Simulation summary

[r²SCAN+rVV10] a-SiO2 with a surface OH coverage of 4.1 per nm², WCl5 adsorbed on a full inhibitor layer of acetic acid (bound by AcOH + OH* → C2H3O2* + H2O; 3.4 per nm²), less one molecule per cell,, in-plane cell area 1.45 nm² (remark: one patch of a glass that a learned potential made; the slab has a lower form): shortest distance from the molecule's W to an inhibitor's O = 2.12 Å, height of the precursor's W above the undisturbed layer's top heavy atom = 0.5 Å, net Bader charge of the adsorbed molecule = -0.10 e